{"compound": "2H-molybdenum(IV) telluride", "space_group": "No. 194", "system": "nitrogen interstitial", "method": "DD-RSH-CAM", "nearest-neighbour N–Mo distance, charge state -1 [angstrom]": 2.02}